DFT results

According to GGA-PBEsol, ordered EuS₀.₂₅Te₀.₇₅ [C2/m, no. 12] has an average distance from the Eu site to its 6 nearest neighbors of 3.116 Å.